Si at the Σ3(111)[1-10] coherent twin boundary in fcc Cu, 1.51 solute atoms per nm² | r²SCAN (remark: this method missed its lab check; the solute's site lies off the boundary plane) | segregation energy at the most stable site, relative to the most stable site in bulk Cu (negative = bound) -0.02 eV